Crystal, Space group, System, Theory, Result
rhombohedral CuCNTe, R3m, -, PBEsol, density ρ 3.950 g/cm³; average nearest-neighbor distance ⟨dNN⟩ 1.567 Å; lattice constant a 4.271 Å; c 17.34 Å; average distance from the Te site to its first coordination shell 2.047 Å
trigonal Sn2C, P3m1, -, PBEsol, density ρ 6.834 g/cm³; average nearest-neighbor distance ⟨dNN⟩ 2.311 Å; lattice constant a 3.504 Å; c 22.80 Å; average distance from the Sn site to its first coordination shell 2.511 Å
trigonal Ge2BiAsTe5, P3m1, P3m1 order with 30% unlike pairs, rev-vdW-DF2, density ρ 6.691 g/cm³; average nearest-neighbor distance ⟨dNN⟩ 2.937 Å; lattice constant a 4.234 Å; c 34.12 Å
Zn6WO8, Fm-3m, -, LDA, density ρ 7.473 g/cm³; average nearest-neighbor distance ⟨dNN⟩ 2.065 Å; lattice constant a 8.553 Å; mean W-site bond distance (CN = 6) 1.981 Å